Calculated properties

With rVV10, we obtain for GeSc₂SeTe₃ in R3m (remark: without LO-TO splitting) an ω_max(Γ) of 242 cm⁻¹.
With PBEsol, we obtain for Zn3AsI3 in Pm a me* of 0.14 mₑ.